We ran mBEEF on HfTiTa6Si4 (space group No. 38) and found that its calculated electronic band gap is 0.00 eV. When MgIr2Ga (space group No. 123) is calculated with DFT-HSE06, the minimum optical phonon frequency ω_min at the Γ point (imaginary modes negative) is 101.1 cm^-1. When Ga4P2AsSb (space group No. 156) is calculated with PET-OMat-S (machine-learned potential) (remark: without LO-TO splitting), the highest optical phonon frequency at Γ is 342 cm^-1. We ran HSEsol on InGa2P3 (space group No. 119) (+1.5% biaxial strain in the (001) plane) and found that its calculated electronic band gap is 1.84 eV. When ZrNiSi (space group No. 74) is calculated with DFT-r2SCAN, the electron-phonon coupling constant λ is 0.372 and the electronic MFP λ_e (T = 300 K) is 3.757 nm. When RbNbF3 (space group No. 221) (on the lattice of RbVF3) is calculated with DFT-HSE06 (remark: doubtful: a missing or small moment may come from starting with too little spin, or none), the D(E) averaged from about 0.4 eV below to about 0.4 eV above E_F is 0.709 states/eV per atom. When Sr2PtAl (space group No. 160) (-1% uniaxial strain along [11-20]) is calculated with DFT-r2SCAN (remark: without LO-TO splitting), the highest optical phonon frequency at Γ is 302 cm^-1. We ran DD-r2SCANH on In5GaAl2O12 (space group P1) (+2% biaxial strain in the (100) plane) and found that its calculated electronic band gap is 4.35 eV. We ran DSH on CsRbLi2I4 (space group Imm2) (+1% biaxial strain in the (100) plane) and found that its calculated electronic band gap is 6.34 eV. We ran PET-OMAD-S (machine-learned potential) on HfNb2AlC4 (space group No. 47) and found that its minimum optical phonon frequency ω_min at the Γ point (imaginary modes negative) is 144.8 cm^-1. We ran DFT-HSE06 on Au2In2Sb (space group No. 164) and found that its minimum optical phonon frequency ω_min at the Γ point (imaginary modes negative) is 49.04 cm^-1. We ran DFT-r2SCAN on PdPtAgGa (space group No. 139) (-1% biaxial strain in the (001) plane) and found that its atomic volume is 15.2 Å³/atom. We ran DFT-r2SCAN on BaZnGa2Si (space group No. 119) and found that its ρλ along the c-axis is 46.65 10⁻¹⁶ Ω m². We ran PET-OMat-S (machine-learned potential) on LaPd5Al2 (space group No. 139) and found that its E_f is -0.88 eV atom⁻¹. When Pd2Cu2Zn (space group I4/mmm) is calculated with DFT (LDA), the E_f is -0.30 eV atom⁻¹. We ran GW (G0W0@HSE06) on Zn5Se3STe (space group No. 8) (-1% biaxial strain in the (001) plane) and found that its calculated electronic band gap is 2.52 eV.